Computed values

Compound	Symmetry	Case	Method	Density of states within about 0.2 eV of the Fermi energy [states/eV per atom]
NiAs-type SnCu	P63/mmc	(10-10) surface, 3.6 Å film	LDA	0.512
hexagonal close-packed rhenium	-	(11-20) surface plane, film thickness 11.0 Å	PBEsol	0.830